Computed values

FeMnBa2O6 (P4/mmm, No. 123); DFT (PBEsol); near-Fermi-level density of states (DOS, window half-width ≈ 0.2 eV) 0.322 states/eV per atom; spin polarisation in the vicinity of the Fermi level 49.99 %; highest spin magnetic moment among all atomic sites 2.695 μ_B
PbSrFeBiO6 (F-43m); WC (remark: not the ground state; doubtful); near-Fermi-level density of states (DOS, window half-width ≈ 0.2 eV) 0.208 states/eV per atom; spin polarisation in the vicinity of the Fermi level -81.39 %